Simulation summary

trigonal AuCu₉In₂ (space group P3m1) / optB88-vdW (remark: doubtful: it includes the strain energy of another functional's geometry) / formation energy: 0.19 eV/atom
orthorhombic TaMoC₂ (space group Pmm2) / SevenNet-l3i5 (machine-learned potential) / formation energy: -0.17 eV/atom
Sn5C4Ge (space group R3m) / DFT-r2SCAN (remark: doubtful: it includes the strain energy of another functional's geometry) / formation energy: 0.73 eV/atom
hexagonal ZnTe (zinc telluride) (space group P6₃mc) / r2SCAN+rVV10 (remark: doubtful: it includes the strain energy of another functional's geometry) / formation energy: -0.53 eV/atom [observed: ZnTe (F-43m): formation enthalpy -28.1 kcal/mol, or -0.609 eV/atom (298 K)]
tetragonal SrAl₂PbO₆ (space group P4/mmm) / DFT-PBE / formation energy: -2.20 eV/atom
cubic Mn₄IrCo₆Si₆ (space group Im-3m) / DFT-PBE / formation energy: -0.41 eV/atom
Ba3Cd3SiGe2 (space group R32) / SevenNet-0 (machine-learned potential) / formation energy: -0.48 eV/atom
orthorhombic RuPdGeSi (space group Pmn2₁) / DFT-PBEsol / formation energy: -0.55 eV/atom
hexagonal LaZn₃Si₂ (space group P6/mmm), P6/mmm starting geometry / DFT-r2SCAN / formation energy: -0.17 eV/atom
cubic Li₅V₄O₈ (space group F-43m) / PW91 (remark: not the ground state; doubtful: it includes the strain energy of another functional's geometry) / formation energy: -2.09 eV/atom
cubic GaCu₃ (space group Pm-3m) / DFT (LDA) / formation energy: -0.10 eV/atom
rhombohedral Cr₂Te₃ (chromium(III) telluride) (space group R-3) / DFT (LDA) / formation energy: -0.04 eV/atom